{"compound": "Sr2Cu3S2O3", "space_group": "Imm2", "method": "DFT-PBEsol", "remark": "doubtful: the cell and its end members may not have kept one structure", "enthalpy of mixing ΔH_mix from the Immm end members Sr2Cu3O5 and Sr2Cu3S5 [meV per atom]": 132.2}